Simulation summary

the gas-phase proton-transfer reaction TiCl₄ + CH₃OH → Ti(CH₃O)Cl₃ + HCl was studied in transition-state theory with Eckart tunneling on ωB97M-V//ωB97X-D3(BJ) (remark: this method missed its lab check on rates), where its log10 k_HPL at 100 °C (k in cm³/molecule/s) equals -16.4, its log10 k_HPL at 200 °C (k in cm³/molecule/s) equals -15.8, its log10 k_HPL at 300 °C (k in cm³/molecule/s) equals -15.4 and its log10 k_HPL at 400 °C (k in cm³/molecule/s) equals -15.0.
Within transition-state theory with Eckart tunneling on r2SCAN-D4//ωB97X-D3(BJ), the gas-phase proton-transfer reaction MoO₂Cl₂ + N₂H₄ → MoO₂(NH₂NH)Cl + HCl (remark: the same calculation in ωB97M-V missed its lab check on rates) is found to have a log10 k_HPL at 100 °C (k in cm³/molecule/s) of -16.4, a log10 k_HPL at 200 °C (k in cm³/molecule/s) of -16.1, a log10 k_HPL at 300 °C (k in cm³/molecule/s) of -15.9 and a log10 k_HPL at 400 °C (k in cm³/molecule/s) of -15.7.
Within transition-state theory with Eckart tunneling on PBE0-D3(BJ)//ωB97X-D3(BJ), the gas-phase reaction Hf(CH3O)(MeCp)2(CH3) + SiH3NHSiH3 → Hf(N(SiH3)2)(CH3O)(MeCp)2 + CH4 (second reactant: a molecular model of an imide bridge; surface modeled: silicon nitride) (remark: not checked against measurements) is found to have a log10 k_HPL at 100 °C (k in cm³/molecule/s) of -28.9, a log10 k_HPL at 200 °C (k in cm³/molecule/s) of -26.6, a log10 k_HPL at 300 °C (k in cm³/molecule/s) of -25.1 and a log10 k_HPL at 400 °C (k in cm³/molecule/s) of -23.9.
the gas-phase protolysis MoF6 + CH3OH → Mo(CH3O)F5 + HF was studied in transition-state theory with Eckart tunneling on ωB97M-V//ωB97X-D3(BJ) (remark: this method missed its lab check on rates), where its log10 k_HPL at 100 °C (k in cm³/molecule/s) equals -20.5, its log10 k_HPL at 200 °C (k in cm³/molecule/s) equals -19.1, its log10 k_HPL at 300 °C (k in cm³/molecule/s) equals -18.2 and its log10 k_HPL at 400 °C (k in cm³/molecule/s) equals -17.6.
Within transition-state theory with Eckart tunneling on PBE0-D3(BJ)//ωB97X-D3(BJ), the gas-phase ligand exchange MoO2Br2 + AlH3 → MoH(O)2Br + AlH2Br (remark: not checked against measurements; in ωB97M-V at 300 °C it's limited by collisions, so only an upper bound; overstated, as the saddle lies below the reactants) is found to have a log10 k_HPL at 100 °C (k in cm³/molecule/s) of -9.4, a log10 k_HPL at 200 °C (k in cm³/molecule/s) of -9.3, a log10 k_HPL at 300 °C (k in cm³/molecule/s) of -9.3 and a log10 k_HPL at 400 °C (k in cm³/molecule/s) of -9.3.
Within transition-state theory with Eckart tunneling on ωB97M-V//ωB97X-D3(BJ), the gas-phase reaction Hf(CH3O)3Cp + HOSiH2OSiH2OH → Hf(OSiH2OSiH2OH)(CH3O)2Cp + CH3OH (path: direct proton transfer from the second OH; second reactant: a molecular model of a pair of neighbouring silanols; surface modeled: silica) (remark: not checked against measurements; overstated, as the saddle lies below the reactants) is found to have a log10 k_HPL at 100 °C (k in cm³/molecule/s) of -11.5, a log10 k_HPL at 200 °C (k in cm³/molecule/s) of -12.9, a log10 k_HPL at 300 °C (k in cm³/molecule/s) of -13.9 and a log10 k_HPL at 400 °C (k in cm³/molecule/s) of -14.5.
the gas-phase ligand exchange Pt(MeCp)(CH3)3 + AlH3 → PtH(MeCp)(CH3)2 + AlH2(CH3) was studied in transition-state theory with Eckart tunneling on r2SCAN-D4//ωB97X-D3(BJ) (remark: not checked against measurements), where its log10 k_HPL at 100 °C (k in cm³/molecule/s) equals -17.9, its log10 k_HPL at 200 °C (k in cm³/molecule/s) equals -17.2, its log10 k_HPL at 300 °C (k in cm³/molecule/s) equals -16.7 and its log10 k_HPL at 400 °C (k in cm³/molecule/s) equals -16.3.
Within transition-state theory with Eckart tunneling on r2SCAN-D4//ωB97X-D3(BJ), the gas-phase reaction MoO2Br2 + Si(OH)(OSiH3)3 → MoO2(OSi(OSiH3)3)Br + HBr (second reactant: a molecular model of a lone silanol; surface modeled: silica) (remark: not checked against measurements) is found to have a log10 k_HPL at 100 °C (k in cm³/molecule/s) of -21.2, a log10 k_HPL at 200 °C (k in cm³/molecule/s) of -20.4, a log10 k_HPL at 300 °C (k in cm³/molecule/s) of -19.8 and a log10 k_HPL at 400 °C (k in cm³/molecule/s) of -19.4.